Computed values

Within r2SCAN, Si substituting for Sn in chalcopyrite BeSnAs2 (I-42d) (1 in 8) is found to have a substitution energy of 0.07 eV.
Within PBE, a neutral Ti antisite on the Zr site (site 2 of 2) in Ti2Zr2HfN5 (Cm) (relative to the pure elements, supercell of 30 atoms) (remark: doubtful: it includes the strain energy of another functional's geometry) is found to have a formation energy of 0.10 eV.
Within HSE03, a sheet of Sb2STe2 (R3m) (1 layer) (remark: doubtful) is found to have an electron affinity of 3.90 eV.
Within WC, a freestanding sheet of MoW2TeS3Se2 is found to have a mean electron effective mass of 0.46 electron masses.
A freestanding sheet of Zr2Hf2Se3S5 was studied in HSE06 (remark: doubtful: it includes the strain energy of another functional's geometry), where its energy of mixing from HfZrSe4 and HfZrS4 as such sheets equals 1.855 meV/atom.
Within PBE, Mg on the Li site (site 1 of 2) in NbTaLi2O6 (R3) (1 out of 8) is found to have a lattice constant a of 5.201 Å, a lattice constant c of 13.98 Å, a mean distance from the doped site to its 6 nearest neighbours of 2.130 Å and a change in volume per atom of 0.658 %.
Within MS2, In substituting for Tl in antiperovskite Y3TlC (Pm-3m) (1 in 8) is found to have a calculated gap between filled and empty levels of 0.000 eV.
Within LDA, a (010) film of TiAl2 (about 12 Å thick, with Ir for the outermost Al) is found to have a density of states within about 0.2 eV of the Fermi level of 0.770 states/eV per atom.
Within PBE+D3(BJ), a (001)-oriented surface of Cu2Sb (dicopper antimonide) (P4/nmm) (12.3 Å thick layer) (remark: doubtful: it includes the strain energy of another functional's geometry) is found to have a surface energy of 1.15 J/m².
Within PBEsol, Ta2WMoP4 (Amm2) is found to have a density of states within about 0.4 eV of the Fermi level of 0.339 states/eV per atom.
Within PBEsol, AlGa2Li3O6 (C2/m) is found to have a mean electron effective mass of 0.45 electron masses.
Within PBEsol, the neutral Ga vacancy in AlGaIn2N4 (I-4) (32 atoms per supercell) is found to have a mean outward shift of the defect site's first shell of neighbours of 0.237 Å and a largest shift of a host atom of 0.237 Å.
Within LDA, a sheet of Mo2S2SeTe (Cm) (1 layer) (remark: doubtful) is found to have an ionization potential of 5.09 eV.
ZnCdTe2(11-20) surface (R3m) (9.0 Å thick layer) was studied in HSE06+D3(BJ), where its ionization potential equals 5.81 eV.
Sn on the Si site in PdHfSi (Pnma) (1 out of 8) was studied in rev-vdW-DF2 (remark: doubtful: it includes the strain energy of another functional's geometry), where its substitution energy equals 1.83 eV.
Within PBEsol, Y on the Sc site (site 1 of 2) in GaIn3Sc2N6 (P4mm) (1 out of 8) is found to have a calculated gap between filled and empty levels of 0.000 eV.